Simulation summary

Crystal & Case & Theory & Remark & Electric displacement field in the film's middle [μC/cm²] \\
\hline
a shorted capacitor of wurtzite GaN (0001) between N-ended VN(111) electrodes & 8 cation planes thick, rock-salt VN strained to fit the film, abrupt single-domain model & r²SCAN+rVV10 & not checked against measurements; an electrode reconstructed; sensitive to spin & 135.5 \\